When Ca3F4S8Sb4Sr (space group No. 1) is calculated with r2SCAN+rVV10, the net magnetization is 0.00 μB/atom.